Computed values

Calculations on tetragonal Ge3Si in P-4m2, tetragonal (-3% biaxial strain in the (100) plane, other dimensions held) with r2SCAN meta-GGA yield a strain energy of 26.52 meV per atom and an average in-plane stress (σxx + σyy)/2 (tensile > 0) of -6.847 GPa.

With DFT (PBE), we obtain for trigonal GeBi3SbS7 in P3m1, trigonal a conduction-band effective mass of 0.23 m0.